rutile GeO2 (P42/mnm), Pd on the Ge site (Pd_Ge), charge -1, spin 1/2, about C2h symmetry, nucleus: Ge with 6 O at 1.87 to 1.92 Å, 3.42 Å from the atom with the most spin, mean of 2 alike | HSE06 | ⁷³Ge quadrupolar coupling constant 13.4 MHz | asymmetry of the EFG tensor 0.07 | site spin magnetisation (Voronoi-cell integration) 0.001 electrons